DFT results

amorphous multicomponent oxide with In, Ga and Zn cations in a mole ratio of 1:2:1, Ga atom (with a share of the trapped electrons; neighbours O at 1.84, 1.89 and 1.91 Å; nearest metal In at 2.85 Å; 1.7 Å from the defect) at an O vacancy (charge 0; the missing O was bonded to 1 In, 1 Ga and 1 Zn; nearest metals Ga at 1.7 Å, In at 1.8 Å, Zn at 1.9 Å, Ga at 3.7 Å and In at 4.0 Å) by LAK ΔSCF on r2SCAN geometries (remark: not checked against measurements; a learned potential made the glass) -> XPS chemical shift ΔE$_{b}$ of the Ga 2p level relative to its mean in the defect-free film -0.13 eV